First-principles data

Q: What does GGA-PBEsol give for the band of the twist of GeH2 bonded to two Si (mixed with the wag of GeH2 bonded to two Si; one mode per cell) at the reacting site before the step H* + H* → H2(g) (with one atom from each of two neighbouring top atoms that aren't dimerised (SiH-H and GeH-H); each site atom also has an outer H) on H-capped (001) face of silicon with 2×1 periodicity (2.4 nm² surface cell) (remark: not checked against measurements; rough, from few k-points)?
A: The IR band intensity per simulation cell (sum over both field directions parallel to the surface) is 230 km/mol.

Q: What does a collision-limit estimate on ωB97M(2)//PBE0-D3(BJ) give for the gas-phase reaction GeH2(SMe2) → GeH2 + Me2S (remark: not checked against measurements)?
A: The upper bound on log10(k∞/s⁻¹) at 200 °C is 6.3, the upper bound on log10(k∞/s⁻¹) at 300 °C is 8.1 and the upper bound on log10(k∞/s⁻¹) at 400 °C is 9.4.

Task: estimate the r2SCAN ΔSCF on r2SCAN+rVV10 geometries result for a C atom (bonded to 2 H and 2 C; C-C 1.53 Å; one of 2 alike) of intact adsorbed HexSH on dried amorphous SiO2 surface with strained, exposed Si and a free OH density of 1.4 nm⁻² (surface concentration Γ = 0.69 nm⁻²) (remark: its lab check passed, but had no case like this; one small patch, and a learned potential made the glass; the surface is metastable, as it has a lower form).
Answer: binding energy E_b of the carbon 1s level with respect to the vacuum level of the surface without adsorbates (calibrated to one measured line) 290.78 eV

Q: What does HSE06 on r2SCAN geometries give for a Ga atom (bonded to 4 O at 1.82 to 1.89 Å) (the highest in coupling of 3 such) in amorphous Ga-Zn oxide (Ga:Zn = 1:1) (defect-free, quenched sample 1) (remark: such values missed their lab check; a learned potential made the glass)?
A: The gallium-71 quadrupolar coupling C_Q is 12.8 MHz.

Q: What does transition-state theory on optB88-vdW//r2SCAN+rVV10 give for the reaction [C5H7O2]* + Mo(NMe2)4 → NMe2* + [C5H7O2]Mo(NMe2)3* (Mo(NMe2)4 = tetrakis(dimethylamido)molybdenum) at a full inhibitor layer of acetylacetone (enol) (bound by Hacac + OH* → C5H7O2* + H2O; 3.6 per nm²), less one molecule per cell, on amorphous Al2O3 film surface with an areal OH density of 7.2/nm² (1.11 nm² slab cell, gas phase at 10 Pa) (remark: not checked against measurements; a higher saddle may lie on the way; an unconfirmed saddle; one patch of a glass that a learned potential made; the slab has a lower form; with estimated vibrations)?
A: The log10 k_fwd (k_fwd in s⁻¹, adsorbed reactant) at 250 °C is -15.9.

Q: What does PBE0-D3(BJ)//ωB97X-D3(BJ) give for gas-phase negative ion formation via e⁻ + AsClBr2 → AsBr2⁻ + Cl (remark: not checked against measurements; a ground state's spin is unsure)?
A: The thermochemical threshold E_th(0 K) is 1.31 eV.

Task: estimate the RPBE on rescaled r2SCAN geometries result for a free-standing wire, 0.58 nm across and running along [2-1-10], of molybdenum phosphide MoP [P-6m2] (modeled as a periodic Mo3P3 cell of 6 atoms) (remark: this method missed its lab check on elements' work functions).
Answer: workfunction ϕ 4.15 eV

Task: estimate the harmonic transition-state theory on r2SCAN+rVV10//rev-vdW-DF2 result for the reaction IrH(CO)2* → IrH(CO)* + CO* on Ir(111) (remark: the same calculation in rev-vdW-DF2 missed its lab check on barriers).
Answer: log10(k_f/s⁻¹) at 200 °C 10.2, log10(k_f/s⁻¹) at 300 °C 10.6, log10(k_f/s⁻¹) at 400 °C 10.9 and log10 of the reverse rate constant in s⁻¹ at 300 °C, per site at unit coverages 8.7

Q: What does ωB97M-V/SMD//B3LYP-D4 with no outer waters give for [Mn(OH)2(H2O)4]+ in aqueous media (OC-6 geometry, quintet)?
A: The bond order between manganese and coordinated OH⁻ from Wiberg analysis is 0.59, the smallest Wiberg bond order among the Mn–OH2 bonds is 0.19 and the largest Mn–water Wiberg bond order is 0.21.

Q: What does r2SCAN+rVV10 give for Mg/Hf co-substituted wurtzite GaN with cation-site fractions of 8.33% Mg and 8.33% Hf ((0001) film, biaxial strain ε = -2%, one Ga40Mg4Hf4N48 quasirandom cell, no domain walls)?
A: The clamped-ion piezoelectric coefficient e33 is -0.92 C/m², the internal-strain contribution to the piezoelectric constant e33 is 1.80 C/m² and the elastic constant C33 without internal-strain relaxation is 455 GPa.

Task: estimate the RPBE-D3//r2SCAN+rVV10 result for Ta(NtBu)(NEt2)3 adsorbed on amorphous Si3N4 with 4.3 NH2 and 4.3 NH per nm² (molecular adsorbate, areal density 0.43 nm⁻²) (remark: not checked against measurements; one small patch, and a learned potential made the glass; the surface is metastable, as it has a lower form).
Answer: adsorption energy E_ads (negative = exothermic) -1.24 eV

Task: estimate the HSE06 on r2SCAN geometries result for a Ga atom (bonded to 4 O; 3.70 Å from the defect) at interstitial H (charge -1; as H on metal; nearest metals Zn at 1.6 Å, Zn at 1.7 Å, In at 3.2 Å, In at 3.2 Å and Ga at 3.3 Å) in glassy InGaZnO4 (remark: such values missed their lab check; a learned potential made the glass; usually not the lowest form at this charge).
Answer: gallium-71 quadrupolar coupling C_Q 23.9 MHz

Q: What does r²SCAN give for monoclinic (P21/c) Hf0.5Zr0.5O2 with Ni on 9.38% of the cation sites and compensating vacancies on 4.69% of the O sites (stress-free, one quasi-random Zr15Hf14Ni3O61 cell) (remark: not checked against measurements)?
A: The mean high-frequency relative permittivity is 4.64.

Task: estimate the PW6B95-D3(BJ)//ωB97X-D3(BJ) result for the gas-phase reaction Mo(cyclo[CH2CHCHCHCHCHCH])(CO)2 + HOSiH2OSiH2OH → MoH(cyclo[CH2CHCHCHCHCHCH])(OSiH2OSiH2OH)(CO)2 (second reactant: a molecular model of a pair of neighbouring silanols; surface modeled: silica) (remark: not checked against measurements; a proton relay through the neighboring OH wasn't searched, and can be far lower).
Answer: ΔH‡(298 K) relative to separated reactants on the singlet surface -10.1 kJ/mol

Q: What does PBE0-D3(BJ)//ωB97X-D3(BJ) give for the gas-phase dissociative ionization e⁻ + GeCl3(OPh) → GeCl2(OPh) + Cl⁺ + 2 e⁻ (remark: not checked against measurements)?
A: The thermochemical threshold E_th(0 K) is 16.75 eV.

Task: estimate the r2SCAN+rVV10 result for Zn/Sn co-substituted wurtzite GaN with cation-site fractions of 4.17% Zn and 4.17% Sn (zero external stress, random alloy modelled by one Ga44Zn2Sn2N48 SQS) (remark: not checked against measurements).
Answer: ε_⊥(0) relative to c at fixed strain 9.81 and static relative permittivity ε_r along c at constant strain 10.87